DFT results

rev-vdW-DF2 run on bare RuAl(110), ordered monolayer of the alkyne C10H18 (R-C≡CH → RCC* + ½ H2, R = octyl) (remark: this kind of calculation missed its lab check; r2SCAN+rVV10's magnetism here may be an artefact) finished: energetically most favorable coverage on a per-molecule basis (out of 3.19, 3.99 and 5.32) = 3.99 molecules/nm²
BEEF-vdW on rev-vdW-DF2 geometries run on pristine (0001) facet of Ru, ordered monolayer of the phosphonic acid C18H39O3P (R-PO(OH)2 → RPO3H* + ½ H2, R = octadecyl) (remark: this kind of calculation missed its lab check) finished: energetically most favorable coverage on a per-molecule basis (out of 3.17, 3.97 and 4.54) = 3.97 molecules/nm²
BEEF-vdW on rev-vdW-DF2 geometries run on pristine (111) facet of Au, ordered monolayer of the sulfonic acid C10H5F17O3S (R-SO3H → RSO3* + ½ H2, R = 1H,1H,2H,2H-perfluorodecyl) (remark: this kind of calculation missed its lab check; without the herringbone reconstruction) finished: energetically most favorable coverage on a per-molecule basis (out of 2.29, 2.75 and 3.43) = 3.43 molecules/nm²
optB88-vdW on rev-vdW-DF2 geometries run on pristine (0001) facet of Ti, ordered monolayer of the phosphonic acid C8H19O3P (R-PO(OH)2 → RPO3H* + ½ H2, R = octyl) (remark: this kind of calculation missed its lab check; r2SCAN+rVV10's magnetism here may be an artefact; at one density or more, without spin, though the layer may be magnetic; at one density or more, a packing with broken molecules is lower, so the layer may not last; at one density or more, a packing that reacted further is lower, so the layer may not last) finished: energetically most favorable coverage on a per-molecule basis (out of 3.37, 3.85 and 4.49) = 4.49 molecules/nm²
BEEF-vdW on rev-vdW-DF2 geometries run on pristine (001) facet of monoclinic-phase ZrO2, ordered monolayer of the carboxylic acid C11H5F17O2 (R-COOH → RCOO* + H*, R = 1H,1H,2H,2H-perfluorodecyl, H* on a surface anion) (remark: this kind of calculation missed its lab check; at one density or more, includes a rearrangement of the surface) finished: energetically most favorable coverage on a per-molecule basis (out of 1.86, 2.48 and 3.73) = 1.86 molecules/nm²
optB88-vdW on rev-vdW-DF2 geometries run on bare tetragonal SrTiO3(001), TiO2-ended, ordered monolayer of the thiol C8H18S (R-SH → RS* + H*, R = octyl, H* on a surface anion) (remark: this kind of calculation missed its lab check; at one density or more, protons moved, so the layer isn't quite the equation's product) finished: packing density with the lower energy per molecule (3.3 vs. 4.95) = 4.95 molecules/nm²
optB88-vdW on rev-vdW-DF2 geometries run on pristine (111) facet of Al, ordered monolayer of the phosphonic acid C12H27O3P (R-PO(OH)2 → RPO3* + H2, R = dodecyl) (remark: this kind of calculation missed its lab check; at one density or more, the molecules pull a cation off the surface, and may etch it) finished: energetically most favorable coverage on a per-molecule basis (out of 3.63, 4.15 and 4.84) = 4.84 molecules/nm²
optB88-vdW on rev-vdW-DF2 geometries run on Si(111), with one H on each top Si atom, ordered monolayer of the alkene C8H7F9 (Si-H* + R-CH=CH2 → Si-CH2CH2R*, R = 1H,1H,2H,2H-perfluorohexyl) (remark: this kind of calculation missed its lab check) finished: energetically most favorable coverage on a per-molecule basis (out of 2.23, 2.61 and 3.13) = 3.13 molecules/nm²
optB88-vdW on rev-vdW-DF2 geometries run on pristine (0001) facet of Re, ordered monolayer of the thiol C12H26S (R-SH → RS* + ½ H2, R = dodecyl) (remark: this kind of calculation missed its lab check) finished: energetically most favorable coverage on a per-molecule basis (out of 3.81, 4.36 and 5.08) = 3.81 molecules/nm²
rev-vdW-DF2 run on 4H-SiC(0001), with one OH on each top Si atom, ordered monolayer of the aminosilane C15H36N2Si (O-H* + R-SiMe2(NMe2) → O-SiMe2R* + HNMe2, R = 11-aminoundecyl) (remark: this kind of calculation missed its lab check; on the hexagonally stacked one of this polytype's two terraces) finished: energetically most favorable coverage on a per-molecule basis (out of 2.04, 2.44 and 3.05) = 2.04 molecules/nm²
rev-vdW-DF2 run on pristine (0001) facet of Co, ordered monolayer of the carboxylic acid C12H24O3 (R-COOH → RCOO* + ½ H2, R = 11-hydroxyundecyl) (remark: this kind of calculation missed its lab check) finished: energetically most favorable coverage on a per-molecule basis (out of 3.81, 4.76 and 5.44) = 5.44 molecules/nm²
optB88-vdW on rev-vdW-DF2 geometries run on pristine (110) facet of Cu, ordered monolayer of the phosphonic acid C8H19O3P (R-PO(OH)2 → RPO3H* + ½ H2, R = octyl) (remark: this kind of calculation missed its lab check) finished: energetically most favorable coverage on a per-molecule basis (out of 3.19, 3.72 and 4.46) = 4.46 molecules/nm²
r2SCAN+rVV10 on rev-vdW-DF2 geometries run on pristine (111) facet of Rh, ordered monolayer of the thiol C12H10S (R-SH → RS* + ½ H2, R = biphenyl-4-yl) (remark: this kind of calculation missed its lab check) finished: energetically most favorable coverage on a per-molecule basis (out of 3.22, 4.02 and 4.6) = 3.22 molecules/nm²
r2SCAN+rVV10 on rev-vdW-DF2 geometries run on bare α-Al2O3(1-102), ordered monolayer of the sulfonic acid C12H26O3S (R-SO3H → RSO3* + H*, R = dodecyl, H* on a surface anion) (remark: this kind of calculation missed its lab check) finished: packing density with the lower energy per molecule (2.74 vs. 4.11) = 4.11 molecules/nm²
optB88-vdW on rev-vdW-DF2 geometries run on pristine (111) facet of Ir, ordered monolayer of the carboxylic acid C11H5F17O2 (R-COOH → RCOO* + ½ H2, R = 1H,1H,2H,2H-perfluorodecyl) (remark: this kind of calculation missed its lab check) finished: energetically most favorable coverage on a per-molecule basis (out of 2.24, 2.62 and 3.14) = 3.14 molecules/nm²
r2SCAN+rVV10 on rev-vdW-DF2 geometries run on pristine (001) facet of monoclinic-phase HfO2, ordered monolayer of the phosphonic acid C6H6F9O3P (R-PO(OH)2 → RPO3H* + H*, R = 1H,1H,2H,2H-perfluorohexyl, H* on a surface anion) (remark: this kind of calculation missed its lab check; at one density or more, protons moved, so the layer isn't quite the equation's product; at one density or more, includes a rearrangement of the surface) finished: energetically most favorable coverage on a per-molecule basis (out of 1.9, 2.53 and 3.79) = 1.90 molecules/nm²
BEEF-vdW on rev-vdW-DF2 geometries run on pristine (110) facet of Ta, ordered monolayer of the alkyne C8H6 (R-C≡CH → RCC* + ½ H2, R = phenyl) (remark: this kind of calculation missed its lab check) finished: energetically most favorable coverage on a per-molecule basis (out of 3.72, 4.35 and 5.21) = 3.72 molecules/nm²
r2SCAN+rVV10 on rev-vdW-DF2 geometries run on uncoated GaN(10-10) substrate, ordered monolayer of the carboxylic acid C12H24O3 (R-COOH → RCOO* + H*, R = 11-hydroxyundecyl, H* on a surface anion) (remark: this kind of calculation missed its lab check) finished: energetically most favorable coverage on a per-molecule basis (out of 2.43, 3.04 and 4.06) = 3.04 molecules/nm²
optB88-vdW on rev-vdW-DF2 geometries run on pristine (110) facet of Nb, ordered monolayer of the carboxylic acid C5H10O2 (R-COOH → RCOO* + ½ H2, R = butyl) (remark: this kind of calculation missed its lab check; at one density or more, a carboxylate has bent over, and binds through its carbon too) finished: energetically most favorable coverage on a per-molecule basis (out of 3.72, 4.34 and 5.21) = 3.72 molecules/nm²
optB88-vdW on rev-vdW-DF2 geometries run on bare w-ZnO(10-10), ordered monolayer of the thiol C6H5F9S (R-SH → RS* + H*, R = 1H,1H,2H,2H-perfluorohexyl, H* on a surface anion) (remark: this kind of calculation missed its lab check) finished: energetically most favorable coverage on a per-molecule basis (out of 1.99, 2.39 and 2.98) = 1.99 molecules/nm²
r2SCAN+rVV10 on rev-vdW-DF2 geometries run on clean hexagonal La2O3(0001) slab, ordered monolayer of the thiol C12H26S (R-SH → RS* + H*, R = dodecyl, H* on a surface anion) (remark: this kind of calculation missed its lab check; at one density or more, includes a rearrangement of the surface) finished: energetically most favorable coverage on a per-molecule basis (out of 2.99, 3.74 and 4.99) = 3.74 molecules/nm²
BEEF-vdW on rev-vdW-DF2 geometries run on pristine (111) facet of Pt, ordered monolayer of the alkyne C14H26 (R-C≡CH → RCC* + ½ H2, R = dodecyl) (remark: this kind of calculation missed its lab check) finished: energetically most favorable coverage on a per-molecule basis (out of 3.75, 4.28 and 5) = 3.75 molecules/nm²
optB88-vdW on rev-vdW-DF2 geometries run on uncoated MgO(100) substrate, ordered monolayer of the phosphonic acid C12H27O3P (R-PO(OH)2 → RPO3H* + H*, R = dodecyl, H* on a surface anion) (remark: this kind of calculation missed its lab check; at one density or more, protons moved, so the layer isn't quite the equation's product; at one density or more, the molecules pull a cation off the surface, and may etch it) finished: energetically most favorable coverage on a per-molecule basis (out of 3.25, 3.79 and 4.55) = 4.55 molecules/nm²
optB88-vdW on rev-vdW-DF2 geometries run on hydroxylated rutile SnO2(110), with 4.7 terminal OH and 4.7 bridging OH per nm², ordered monolayer of the silanetriol C18H40O3Si (O-H* + R-Si(OH)3 → O-Si(OH)2R* + H2O, R = octadecyl) (remark: this kind of calculation missed its lab check; sensitive to the slab's thickness; the silanes aren't cross-linked) finished: packing density with the lower energy per molecule (3.11 vs. 4.66) = 3.11 molecules/nm²